Calculated properties

| Crystal | Symmetry | System | Theory | Remark | Result |
|---|---|---|---|---|---|
| tetragonal WSi₂ | I4/mmm | free-standing (110) slab, 1.14 nm thick,, slab of 5 atomic layers, ordered N adlayer (5.6 atoms/nm²) on the top surface, 300 K, transport along [1-10] | PBEsol on rescaled r2SCAN geometries | not checked against measurements | ballistic Landauer conductance per unit width at μ − E_F = -0.2 eV 6.21 G₀/nm; ballistic Landauer conductance per unit width at μ − E_F = -0.1 eV 6.27 G₀/nm; ballistic Landauer conductance per unit width at μ − E_F = +0.1 eV 6.64 G₀/nm; ballistic Landauer conductance per unit width at μ − E_F = +0.2 eV 5.63 G₀/nm |
| cubic Ir | Fm-3m | free-standing (111) slab, 5.12 nm thick,, 23-layer slab at 300 K, current in the [10-1] direction | DFT (r2SCAN) | not checked against measurements | conductance per unit width in the ballistic limit 115 G₀/nm; area-normalized ballistic conductance 1.74 ×10¹⁵ S/m²; ballistic conductance per unit area normalised by its bulk value 0.869; conductivity normalised by its bulk value at the same constant τ 0.756 |